{"compound": "Si(100)-(2×1), with one OH and one H on each dimer, and every OH on the same side of the row", "system": "etch step (*Si)2(*SiH)Si(OH) + HBr(g) → (*Si)2SiBr(OH) + *SiH2 (HBr breaking the Si-Si dimer bond), 1.18 nm² cell", "method": "r2SCAN+rVV10", "remark": "not checked against measurements; a proton is already shared or passed in the adsorbed state; the surface is metastable, as it has a lower form", "adsorption energy before reaction (negative if bound) [eV]": -0.51}
{"compound": "amorphous In-Ga-Zn-O (In:Ga:Zn = 1:1:2)", "system": "In atom (bonded to 6 O at 2.07 to 2.39 Å), defect-free, melt-quenched sample 7", "method": "r2SCAN", "remark": "such values missed their lab check, which had only other elements; a learned potential made the glass", "quadrupole coupling C_Q of ¹¹⁵In [MHz]": -279, "field-gradient asymmetry η": 0.82}
{"compound": "amorphous oxide of In and Ga in the atomic ratio 1:2", "system": "O atom (bonded to 2 In and 1 Ga; 2.82 Å from the defect) at interstitial H (charge -1; as H on metal; nearest metals Ga at 1.8 Å, In at 2.1 Å, In at 2.4 Å, In at 3.3 Å and Ga at 3.5 Å)", "method": "r2SCAN", "remark": "such values missed their lab check; a learned potential made the glass; usually not the lowest form at this charge; includes a lasting rearrangement of the glass", "quadrupole coupling C_Q of ¹⁷O [MHz]": 6.06, "field-gradient asymmetry η": 0.38}
{"compound": "the aqueous reaction HF + Ti(OH)3(OTiF2(OH)) → TiF3(OH) + Ti(OH)4", "system": "undissociated molecules at 1 mol/L in pure water, no explicit solvent", "method": "ωB97M-V/SMD//B3LYP-D4", "remark": "checked against only a few measurements; the continuum hydrates HF too weakly", "Gibbs energy of reaction at 25 °C [kJ/mol]": -22.9, "electronic energy of reaction [kJ/mol]": -1.1}
{"compound": "amorphous oxide of In and Ga in the atomic ratio 1:1", "system": "Ga atom (bonded to 4 O at 1.82 to 1.95 Å), defect-free, melt-quenched sample 8", "method": "HSE06 on r2SCAN geometries", "remark": "such values missed their lab check; a learned potential made the glass", "quadrupole coupling C_Q of ⁷¹Ga [MHz]": 14.9}
{"compound": "H diffusion along the coincidence interface between Mo (110) and the (0001) face of β-Si3N4", "system": "near-coincidence 15:2 cell, rotated through 19.5°, Si3N4 layer under 3.6% and 1.5% in-plane strain", "method": "PBEsol", "remark": "the same calculation in r2SCAN missed its lab check; an idealized interface", "segregation energy from its most stable site in bulk Mo (negative if bound) [eV]": -1.04}
{"compound": "2×2 adatom structure of clean Ge(111)", "system": "neutral Pb atom on Ge's site, 1.66 nm² supercell", "method": "r2SCAN+rVV10", "mean length of the Pb atom's bonds to the host (in an adatom's place) [Å]": 2.90, "mean length of the Pb atom's bonds to the host (in the top atomic layer (a site that bears an adatom)) [Å]": 2.77, "mean length of the Pb atom's bonds to the host (in the top atomic layer (a threefold site)) [Å]": 2.75, "mean length of the Pb atom's bonds to the host (in the second atomic layer) [Å]": 2.71, "mean length of the Pb atom's bonds to the host (in the third atomic layer) [Å]": 2.68, "mean length of the Pb atom's bonds to the host (in the sixth atomic layer) [Å]": 2.64}
{"compound": "EtOH adsorbed on bare InAs(110)", "system": "coverage 0.64 per nm², intact", "method": "ωB97M-V//r2SCAN+rVV10", "remark": "the same calculation in r2SCAN+rVV10 missed its lab check", "adsorption energy (negative if bound) [eV]": -1.01}
{"compound": "antiferrodistortive strontium titanate", "system": "copper substituting for titanium, N↑ − N↓ equivalent to 1 μB at q = +2 and 0 μB at q = +1", "method": "HISS", "remark": "depends on the cell's size; the host itself traps this carrier about as well; may include a distortion of the host itself; this method missed its lab check", "transition level above valence band (+2/+1) [eV]": 0.80, "transition level below conduction band (+2/+1) [eV]": 3.26}
{"compound": "aqueous-phase attack of the HF2⁻ ion that cleaves the Si–N bond of Si(NH2)2(OH)-NHSiH3 (a cluster representing silicon nitride)", "system": "4 additional explicit H₂O, etchant at 1 mol L⁻¹, associative reaction path", "method": "ωB97M-V/SMD//B3LYP-D4", "remark": "this method missed its lab check", "electronic energy of the third intermediate relative to the separated reactants (adduct) [kJ/mol]": -76.9, "electronic energy of the fourth transition state relative to the separated reactants (Si-N breaks) [kJ/mol]": -70.9, "electronic energy of the product complex relative to the separated reactants [kJ/mol]": -83.3}
{"compound": "interstitial Sb in amorphous W39Si23N38", "system": "inserted into the largest voids, then relaxed, average over sites", "method": "PBEsol on r2SCAN geometries", "remark": "not checked against measurements; a learned potential made the glass; the glass settled further at some sites", "solution energy (against bulk Sb) [eV]": 0.96}
{"compound": "gas-phase dissociative ionization e⁻ + Cu(acac)(thf) → Cu(acac) + THF⁺ + 2 e⁻", "system": "acac: acetylacetonato, thf: tetrahydrofuran", "method": "PBE0-D3(BJ)//ωB97X-D3(BJ)", "remark": "not checked against measurements", "thermochemical threshold energy at 0 K [eV]": 9.92}
{"compound": "bixbyite yttrium oxide", "system": "silicon substituting for yttrium paired with silicon substituting for yttrium, charge +2, on the Y site with 6 O at 2.25 to 2.33 Å, atom: Si with 4 O at 1.66 to 1.69 Å, part of the defect", "method": "r2SCAN ΔSCF", "remark": "such values missed their lab check; the frozen core may make Si's shifts 10 to 20% too large", "core-level Si 2p binding-energy shift (relative to Si on Y's site at charge +1) [eV]": 0.00, "initial-state part of the Si 2p shift (relative to Si on Y's site at charge +1) [eV]": -0.02, "final-state (screening) part of the Si 2p shift (relative to Si on Y's site at charge +1) [eV]": 0.02}
{"compound": "adsorbate-free W(110)", "system": "N atom (bonded to 2 C and Si, and to W of the surface) of intact adsorbed SiMe3(NEt2), adsorbate coverage of 0.88 per nm²", "method": "PBEsol ΔSCF on r2SCAN+rVV10 geometries", "remark": "its lab check passed, but had no case like this", "core-level N 1s binding energy (from the Fermi level, calibrated to one measured line) [eV]": 399.42}
{"compound": "Ag", "space_group": "Fm-3m", "system": "interstitial H at the 1/2⟨110⟩ edge dislocation, Burgers vector 1/2⟨110⟩, line along ⟨112⟩, glide plane (111), one defect per 9.9 Å of line", "method": "PBEsol", "distance from H to its nearest atom (at the core) [Å]": 1.98, "Löwdin charge of H (at the core) [e]": -0.32, "distance of its best site from the core's centre [Å]": 5.3, "excess Voronoi volume of its best site in the clean core [%]": 4.3}
{"compound": "rearranged form of amorphous SiO2 with F", "system": "one impact of a neutral 25 eV F atom, incident along the normal, on a line that passes 0.56 Å from F 1.4 Å below the top and 0.92 Å from Si 2.3 Å below the top, slab at 0 K, at the moment of the greatest force on the projectile", "method": "r2SCAN", "remark": "not checked against measurements; one trajectory, not a mean; a learned potential made the glass", "potential energy (relative to the slab at rest and the projectile far away) [eV]": 10.37}
{"compound": "W(001)/orthorhombic Hf0.5Zr0.5O2/W(001) stack with 6.0 extra O atoms per nm²", "system": "Hf atom (bonded to 6 O at 2.02 to 2.71 Å and 1 N at 2.14 Å; bonded to the added N; 3.0 Å into the orthorhombic Hf0.5Zr0.5O2 from the electrode's outer plane that the polarization points away from) at N on O's site (1.3 Å outside the electrode's outer plane that the polarization points away from) in a stack", "method": "r2SCAN ΔSCF", "remark": "atoms' shifts narrowly missed their lab check; one small model of the interface; the stack has a lower, rebuilt form; the oxide's binding energies are probably too high", "difference of the Hf 4f binding energy from that of gaseous HfF4 (the solid's counted from the Fermi level, and the gas's from the vacuum level) [eV]": -8.95}
{"compound": "hydroxylated anatase TiO2(001) with 4.7 terminal OH groups per nm²", "system": "band of the Ti-O stretch of OH bonded to Ti (mixed with the bend of OH bonded to Ti; torsion of OH bonded to Ti; the higher in wavenumber of 2 such; 4 modes per cell), 1.3 nm² surface cell", "method": "r2SCAN+rVV10", "remark": "such values missed their lab check in r2SCAN+rVV10; the real surface's full reconstruction is left out", "harmonic wavenumber of the band's lowest mode [cm-1]": 796, "harmonic wavenumber of the band's highest mode [cm-1]": 842}
{"compound": "In(C2H5)2Cl + Zn(C2H5)2 → In(C2H5)3 + Zn(C2H5)Cl (gas-phase ligand exchange)", "method": "collision-limit rate theory on r2SCAN-D4//ωB97X-D3(BJ)", "remark": "not checked against measurements; no saddle was found, and the real rate may be far lower", "log10 of an upper bound on the rate constant in cm³ molecule⁻¹ s⁻¹ (100 °C, high-pressure limit)": -11.9, "log10 of an upper bound on the rate constant in cm³ molecule⁻¹ s⁻¹ (200 °C, high-pressure limit)": -11.6, "log10 of an upper bound on the rate constant in cm³ molecule⁻¹ s⁻¹ (300 °C, high-pressure limit)": -11.3, "log10 of an upper bound on the rate constant in cm³ molecule⁻¹ s⁻¹ (400 °C, high-pressure limit)": -11.2}
{"compound": "amorphous oxide of Ga and Zn in the atomic ratio 1:1", "system": "O atom (bonded to 2 Ga and 1 Zn; 3.80 Å from the defect) at an O vacancy holding two H (charge +2; as one H on metal and a hydroxyl; the missing O was bonded to 2 Ga and 1 Zn; nearest metals Ga at 1.9 Å, Ga at 1.9 Å, Ga at 3.5 Å, Zn at 3.8 Å and Ga at 3.8 Å)", "method": "r2SCAN", "remark": "such values missed their lab check; a learned potential made the glass; includes a lasting rearrangement of the glass", "quadrupole coupling C_Q of ¹⁷O [MHz]": 5.18, "field-gradient asymmetry η": 0.56}
{"compound": "reaction SiClN(C(CH3)(NCH(CH3)2))(CH(CH3)2)* → SiN(C(CH3)(NCH(CH3)2))(CH(CH3)2)* + Cl* at the Ni/Si-terminated NiSi(010) surface, with lattice constants b < a < c", "method": "optB88-vdW//rev-vdW-DF2", "remark": "not checked against measurements; the surface itself rearranges", "reaction energy (each species adsorbed separately) [eV]": -0.35}
{"compound": "substitutional P on the Ta site in amorphous Ir45Ta55", "system": "arithmetic mean over sites", "method": "RPBE on r2SCAN geometries", "remark": "not checked against measurements; a learned potential made the glass; only 2 sites gave a value", "substitution energy (against bulk P and bulk Ta) [eV]": -0.37}
{"compound": "the gas-phase dissociative electron attachment e⁻ + GeHEt3 → GeEt3 + H⁻", "method": "CCSD(T)//ωB97X-D3(BJ)", "remark": "not checked against measurements", "thermochemical threshold energy at 0 K [eV]": 2.93}
{"compound": "aqueous cleavage of the Si-Ge bond of SiH-Ge at a corner of a ten-atom cage cut from silicon and capped with H, as on a (111) face, with Si elsewhere (a cluster model of SiGe) by water", "system": "extra explicit H2O: 3, medium: pure water, mechanism: associative", "method": "r2SCAN-D4/SMD//B3LYP-D4", "remark": "this method missed its lab check; rough, as its top isn't a saddle; ωB97M-V's barriers for Ge and SiGe are far above those from measured etch rates", "Gibbs energy barrier at 25 °C (largest rise from the reactants or any minimum reached first) [kJ/mol]": 119.5, "log10 of the Eyring rate per bond in s⁻¹ (25 °C, in pure water)": -8.1}